1. elementary step CH3OH* → CH2OH* + H* on F-covered Ru(0001) with 11.8 preadsorbed F atoms per nm², 1.02 nm² cell: RPBE//rev-vdW-DF2 (remark: the barrier may be too high, as the path starts above the reactants' lowest state; any barrier to entering the layer is left out) apparent activation energy relative to the gas-phase reactant 1.14 eV
2. elementary step N2H4* → NH2NH* + H* on F-covered Rh(111) with 11.9 preadsorbed F atoms per nm², 1.01 nm² cell: r2SCAN+rVV10//rev-vdW-DF2 (remark: the same calculation in rev-vdW-DF2 missed its lab check on clean surfaces' barriers; a lower path, on which other bonds change too, may exist; any barrier to entering the layer is left out; the slab's lower magnetic state isn't used) apparent activation energy relative to the gas-phase reactant -1.05 eV
3. dissociation of adsorbed HCOOH to adsorbed HCO and OH on the Mo(110) surface with CH2CHCHCH2 preadsorbed at a coverage of 1.8 nm⁻², 1.12 nm² cell: r2SCAN+rVV10//rev-vdW-DF2 (remark: the same calculation in rev-vdW-DF2 missed its lab check on clean surfaces' barriers; the layer has a lower arrangement that the search missed; any barrier to entering the layer is left out) apparent activation energy relative to the gas-phase reactant -1.64 eV
4. the reaction TiCpCl3* → TiCpCl2* + Cl* on Al-terminated γ-TiAl(110) precovered with 5.8 C2H5 per nm², 1.37 nm² cell: RPBE//rev-vdW-DF2 (remark: the surface itself rearranges; the layer rearranges into a higher form than its reference, and a lower one may exist; may include a further rebuilding of the surface; a lower path, on which other bonds change too, may exist) apparent activation energy relative to the gas-phase reactant 2.45 eV
5. decomposition of TiI4* to TiI3* + I* over aluminum-terminated Al3Ti(110) with preadsorbed hydrogen (17.1 atoms/nm²), 1.4 nm² cell: rev-vdW-DF2 (remark: this method missed its lab check on clean surfaces' barriers; the search may have missed a lower arrangement of the layer) apparent activation energy relative to the gas-phase reactant -1.32 eV, transition-state destabilization relative to the clean surface, both energies referenced to the gas (positive = less stable) 1.03 eV
6. formation of NH2* and H* from NH3* on the Ir(111) slab with Cp preadsorbed at a surface density of 1.9 nm⁻², 1.61 nm² cell: RPBE//rev-vdW-DF2 (remark: the layer has a lower arrangement that the search missed; any barrier to entering the layer is left out) apparent activation energy relative to the gas-phase reactant 0.90 eV
7. Nb(CH3)3Cl2(ads) → Nb(CH3)3Cl(ads) + Cl(ads) on Si-terminated NbSi2(10-12) at an Cl precoverage of 7.8 nm⁻², 1.53 nm² cell: optB88-vdW//rev-vdW-DF2 (remark: the same calculation in rev-vdW-DF2 missed its lab check on clean surfaces' barriers; the layer has a lower arrangement that the search missed; the surface itself rearranges; the layer rearranges into a higher form than its reference, and a lower one may exist) apparent activation energy relative to the gas-phase reactant 2.91 eV
8. the reaction SiH3Cl* → SiH2Cl* + H* on Ni/Si-terminated NiSi(111) precovered with 6.9 Cl per nm², 1.16 nm² cell: rev-vdW-DF2 (remark: this method missed its lab check on clean surfaces' barriers; any barrier to entering the layer is left out) apparent activation energy relative to the gas-phase reactant 0.25 eV